- TaMn4Al3 intermetallic (space group P4/mmm): DFT-HSE06 density of states within about 0.2 eV of the Fermi level 0.329 states/eV per atom, spin polarisation near the Fermi level -15.57 %, largest spin moment on one atom 3.842 μB
- YFBr2, neutral Br vacancy in a sheet, 36-atom cell, from the pure elements: DFT-r2SCAN formation energy 4.47 eV
- zirconium tantalum germanide (Zr2Ta3Ge4) (space group P21/c), (0 1 0)-oriented surface, film thickness 13.9 Å: DFT-r2SCAN mean distance to the nearest neighbour 2.634 Å, distance between the film's outermost nuclei 12.61 Å, shortest distance between two atoms 2.520 Å
- strontium copper hafnium selenide (Sr2Cu2HfSe5) (space group C2/m), (0 1 0)-oriented surface, film thickness 8.0 Å: DFT-PBEsol electron affinity 3.25 eV
- ZrTiAs (space group I4/mmm): DFT-r2SCAN lattice constant a 3.778 Å, lattice constant c 14.88 Å, density 6.695 g/cm³, mean distance to the nearest neighbour 2.713 Å, shortest distance between two atoms 2.671 Å [observed: a = 3.793, c = 14.802 Å (La2Sb type)]
- zirconium tantalum tungsten carbide (Zr2Ta2WC5) (space group C2/m), point defect Si_C (next to 3 Ta and 3 Zr), 1 out of 15: vdW-DF2 (remark: doubtful: it includes the strain energy of another functional's geometry) substitution energy 3.31 eV
- yttrium scandium hafnium carbide (YSc2Hf3C6) (space group C2/m): PET-OMAD-S (machine-learned potential) elastic Debye temperature 520.1 K
- magnesium cadmium mercury telluride (MgCd6HgTe8) (space group P1), neutral point defect V_Cd (site 2 of 6), pure-element reservoirs, 32-atom supercell: DFT-PBEsol formation energy 2.49 eV
- antiperovskite Sr3NBi, point defect Si_N, 1 out of 7: PBEsol+D3 (remark: doubtful) net spin moment of the cell 0.134 μB, largest spin moment on one atom 0.050 μB
- scandium copper silicide (ScCu2Si) (space group Cmcm), neutral point defect V_Cu, 32 atoms/cell: DFT-r2SCAN density of states within about 0.4 eV of the Fermi level 0.424 states/eV per atom
- PtAg3 intermetallic (space group Pm-3m), (3 1 1)-oriented surface, film thickness 4.8 Å: EAM (force field) surface energy 1.26 J/m²
- Cd7HgS7Se (space group R3m), neutral Cu interstitial, 48-atom cell: DFT (LDA) calculated gap between filled and empty levels 0.000 eV
- GdPdTl intermetallic (space group P-62m), (10-10)-oriented surface, film thickness 13.3 Å: DFT-r2SCAN net magnetic moment 2.48 μB per atom
- TiTaCu (space group P4/nmm), (100) surface, 9.5 Å film: WC (remark: doubtful: it includes the strain energy of another functional's geometry) surface energy 2.40 J/m²
- Y8Ge3PS4 (space group R-3m), neutral Ge interstitial, 32-atom cell: TM density of states within about 0.4 eV of the Fermi level 0.255 states/eV per atom
- magnesium zinc oxide (MgZn2O3) (space group P-3m1), (11-20)-oriented surface, film thickness 6.0 Å: PET-OMat-S (machine-learned potential) surface energy 1.51 J/m²
- CdZn2O3 (space group I4/mmm): MACE-MPA-0 (machine-learned potential) formation energy -1.27 eV per atom
- ScZr2Rh4Zn intermetallic (space group R-3m), point defect Hg_Zn, 1 out of 4: DFT-r2SCAN density of states within about 0.4 eV of the Fermi level 0.537 states/eV per atom
- ordered TlBr0.8I0.2 (space group C2/m): mBEEF (remark: doubtful) mean electron effective mass 0.37 electron masses
- MgY2F8 (space group C2/m), (110) surface, 11.0 Å film: DFT-r2SCAN ionization potential 7.83 eV
- beryllium zinc telluride (BeZnTe2) (space group Pna21), (0 1 0)-oriented surface, film thickness 4.1 Å: DFT-HSE06 calculated band gap 3.53 eV
- vanadium niobium oxide (VNbO4) (space group Cmm2), (1 0 0)-oriented surface, film thickness 13.1 Å: DFT-HSE06 (remark: doubtful: it includes the strain energy of another functional's geometry) surface energy 0.81 J/m²
- Cu4Zn3Al2 intermetallic (space group P-3m1), (10-10)-oriented surface, film thickness 3.6 Å: DFT-HSE06 (remark: doubtful: it includes the strain energy of another functional's geometry) surface energy 1.32 J/m²
- C15 LaCo2 (space group Fd-3m): DFT-PBEsol volume 15.1 Å³ per atom
- lanthanum nickel germanide (LaNi6Ge4) (space group P-6m2), neutral point defect V_Ge (10-fold site), 33 atoms/cell: DFT-r2SCAN mean outward shift of the defect site's first shell of neighbours -0.003 Å, largest shift of a host atom 0.249 Å
- calcium vanadium boride (CaVB4) (space group P6/mmm), (11-20)-oriented surface, film thickness 4.5 Å: DFT-PBEsol density of states within about 0.2 eV of the Fermi level 0.486 states/eV per atom
- Ca3Zn4 (space group Immm): DFT-PBEsol formation energy -0.23 eV per atom
- ScTaN2 (space group P63/mmc), Y substituting for Sc, 1 in 8: DFT-PBEsol substitution energy 1.07 eV
- niobium silicide (Nb5Si4) (space group P63/mcm), point defect Pb_Si (8-fold site), 1 out of 16: r2SCAN+SOC density of states within about 0.4 eV of the Fermi level 0.549 states/eV per atom
- Ti2Mn3PdCd2 intermetallic (space group Fmmm): DFT-PBEsol (remark: doubtful) formation energy 0.01 eV per atom
- ScZrGa4 intermetallic (space group F-43m), point defect Ti_Zr, 1 out of 4: DFT (LDA) density of states within about 0.4 eV of the Fermi level 0.440 states/eV per atom
- ruthenium iridium oxide (RuIr3O8) (space group R-3), neutral point defect Ru_Ir, 24 atoms/cell: DFT-PBEsol density of states within about 0.4 eV of the Fermi level 0.583 states/eV per atom